First-principles data

Hf₂Ni₄ZnIn (P3̄m1); r2SCAN; volume per atom: 14.9 Å³ per atom
FeCo2 (P-3m1); EAM (force field); volume per atom: 11.3 Å³ per atom
MnMoPtNi (Pmmm); PBEsol (remark: doubtful); volume per atom: 12.9 Å³ per atom
Li₂V₂Os₂SnPb (P4̄m2); r2SCAN; volume per atom: 15.1 Å³ per atom